Calculated properties

optB88-vdW//rev-vdW-DF2 predicts that the H-transfer step from adsorbed CH2CC(O)O to the Ir(100) surface, CH2CC(O)O* → CHCC(O)O* + H* (remark: not checked against measurements) has a surface reaction energy ΔE, each adsorbate in its own cell of -0.11 eV.